Cl atom elimination from ZrCl₂ upon gas-phase electron capture to leave the ZrCl⁻ anion
functional: PBE0-D3(BJ)//ωB97X-D3(BJ)
remark: not checked against measurements
thermochemical threshold energy at 0 K: 4.32 eV

gas-phase dissociative ionization e⁻ + iPrNH2 → CH3CH(CH2)NH2⁺ (rearranged) + H + 2 e⁻, parent molecule: isopropylamine
functional: PBE0-D3(BJ)//ωB97X-D3(BJ)
thermochemical threshold energy at 0 K: 8.93 eV

gas-phase dissociative ionization e⁻ + 2-C5F8 → CF3CF2CCCF2⁺ + F + 2 e⁻, parent molecule: octafluoro-2-pentyne
functional: B2GP-PLYP-D3(BJ)//ωB97X-D3(BJ)
remark: this method's mean absolute error is over its lab check's limit
thermochemical threshold energy at 0 K: 13.39 eV

the gas-phase dissociative electron attachment e⁻ + SnBrI3 → SnBrI2⁻ + I
functional: ωB97M-V//ωB97X-D3(BJ)
remark: not checked against measurements
thermochemical threshold energy at 0 K: -1.72 eV

gas-phase ion-pair formation e⁻ + Rh(chd) → Rh⁻ + chd⁺ + e⁻, chd: 1,3-cyclohexadiene
functional: CCSD(T)//ωB97X-D3(BJ)
remark: not checked against measurements; some of this molecule's thresholds have a large triples correction; an atom's spin-orbit lowering may be too small
thermochemical threshold energy at 0 K: 9.22 eV

gas-phase electron–SiF₂BrI collision process yielding the SiF₂Br⁺ fragment ion, a neutral I atom and 2 free electrons
functional: CCSD(T)//ωB97X-D3(BJ)
remark: not checked against measurements
thermochemical threshold energy at 0 K: 11.57 eV

gas-phase dissociative electron attachment e⁻ + Hacac → acac + H⁻, parent molecule: acetylacetone (enol), acac: the neutral radical of the acetylacetonato ligand
functional: ωB97M-V//ωB97X-D3(BJ)
remark: not checked against measurements
thermochemical threshold energy at 0 K: 3.28 eV

gas-phase ion-pair formation e⁻ + AlMe2(GeH3) → AlMe2⁺ + GeH3⁻ + e⁻
functional: r2SCAN-D4//ωB97X-D3(BJ)
remark: not checked against measurements
thermochemical threshold energy at 0 K: 7.51 eV